First-principles data

We ran r²SCAN on one F atom captured by the C monovacancy in Ti2CN (I4_1/amd) (F neighboring 6 Ti, after a single N hop from its own site to one normally held by C) and found that its Bader charge on F is -0.88 e and its QTAIM atomic basin volume of F is 10.1 Å^3. We ran r²SCAN on r²SCAN+rVV10 geometries on an F atom (bonded to 2 Al of the surface; one of 2 alike) of the adsorbed product of the step WF5* → WF4* + F* (earlier: WF6 dissociates at its bond to F) on clean Al(111) surface (surface coverage 0.91 nm⁻²) (remark: not fully relaxed in its magnetic state; may be in another magnetic state; the product may have lower forms) and found that its Bader atomic charge q(F) in the electronic ground state is -0.97 e, its q_Bader(F) with the core hole (hole charge included) is -0.17 e, its Bader electrons gained by the adsorbate upon core-hole creation (overestimates the charge transfer) is 0.29 and its initial-state F 1s CLS range over like atoms (max − min) is 0.26 eV. When an F atom (in FXe; bonded to Xe) of reacted XeF2 (split into FXe (on O) and F (on Zn)) on fluorinated ZnO(10-10) surface of wurtzite, 11.9 F per nm² (surface coverage 0.75 nm⁻²) is calculated with r²SCAN on r²SCAN+rVV10 geometries (remark: the surface is metastable, as it has a lower form; other products may be lower; less sure, as electrons probably drifted into a level that the hole pulls down), the q_Bader(F) with the core hole (hole charge included) is 0.04 e and the Bader electrons gained by the adsorbate upon core-hole creation (overestimates the charge transfer) is 0.53.